Computed values

Formula; Symmetry; Case; Method; Remark; Result
CuBiZrS4; Imma; -; PBEsol; -; volume per atom 21.6 Å^3/atom
Zn3Cd2Te5; I-4m2, #119; strained +3.6% in shear between [100] and [001]; PBEsol; -; "strain energy 3.126 meV atom⁻¹; shear stress τ 0.917 GPa"
WIrO5; Amm2, #38; -; r2SCAN; -; volume per atom 13.0 Å^3/atom
SnCdNa2STe3; Cm, #8; -; PBEsol; -; ΔHf -0.52 eV atom⁻¹
3R-NbSe2; R3m, #160; -1.5% uniaxial deformation along [11-20]; r2SCAN; -; "N(E) within ~0.2 eV of EF 0.896 states/eV per atom; mean Fermi velocity ⟨vF⟩ 2.395 10⁵ m/s"
In2Ga2As3Sb; P3m1; -1.6% uniaxial strain along [1-100]; r2SCAN; -; lowest optical phonon frequency at Γ (imaginary shown as negative) 30.14 cm⁻¹
Li2RbAs; R-3m, #166; -; WC; -; ΔHf -0.63 eV atom⁻¹
CuLuSi; P6_3mc, #186; biaxial ε∥ = +2%, (0001) plane; r2SCAN; -; "N(E) within ~0.2 eV of EF 0.140 states/eV per atom; strain energy 7.596 meV atom⁻¹; half-trace of the in-plane stress tensor (compression negative) 3.685 GPa"
AlGa2Ni3; P-3m1, #164; -; HSE06; -; theoretical electronic band gap 0.00 eV
HfVGe; P4/nmm; -; PBEsol; -; ΔHf -0.68 eV atom⁻¹
cotunnite-type CaH2; Pnma, #62; -; TPSS; -; theoretical electronic band gap 3.30 eV
CaBa3O4; Cmmm, #65; -; SOGGA; -; ΔHf -2.60 eV atom⁻¹
ReO3-type WO3; -; biaxial ε∥ = +1.2%, (111) plane; PBEsol; -; lowest optical phonon frequency at Γ (imaginary shown as negative) -271.8 cm⁻¹
In5Br3I2; C2/m, #12; -; r2SCAN; -; volume per atom 38.7 Å^3/atom
chalcopyrite-type CuPN2; -; -; PET-OMAD-S (machine-learned potential); -; "direction-averaged lattice contribution to the thermal conductivity at 300 K 9.560 W/(m·K); κ_lat ⊥ c at 300 K 8.414 W/(m·K); κph ∥ c at 300 K 11.85 W/(m·K); direction-averaged lattice contribution to the thermal conductivity at 300 K with every element isotopically pure 9.598 W/(m·K)"
GaMn2Si; P4/mmm, #123; in the unit cell of Mn2AlSi; PBEsol; -; "N(E) within ~0.2 eV of EF 0.930 states/eV per atom; mean Fermi velocity ⟨vF⟩ 2.861 10⁵ m/s; spin polarization ratio near the Fermi energy -73.18 %; maximum spin magnetic moment on a single atom 1.258 μ_B"
L1₂-ordered AgPd3; -; biaxial ε∥ = -1.5%, (001) plane; PBEsol; doubtful; mean Fermi velocity ⟨vF⟩ 3.122 10⁵ m/s
AlPtRhMn; F-43m, #216; -; AM05+SOC; -; "N(E) within ~0.2 eV of EF 0.510 states/eV per atom; maximum spin magnetic moment on a single atom 3.670 μ_B; highest atom-resolved orbital moment mL in absolute value 0.038 μ_B"
Rb5CsCl2Br4; C2/m, #12; -; r2SCAN; -; volume per atom 40.8 Å^3/atom
GaAg2YS4; I-4, #82; -; MS-B86bl; -; volume per atom 24.5 Å^3/atom
BiTlF4; P4/mmm, #123; -; SCAN; -; volume per atom 17.4 Å^3/atom
Sn2Ta5Hf; P-4m2, #115; -; PET-OMat-S (machine-learned potential); -; ΔHf -0.04 eV atom⁻¹
Mg2SiSn; I4/mmm, #139; -; PET-MAD-S 1.6 (machine-learned potential); -; ΔHf 0.06 eV atom⁻¹
Sn2AgAu2; P-3m1, #164; -; r²SCAN+D3(BJ); -; volume per atom 22.0 Å^3/atom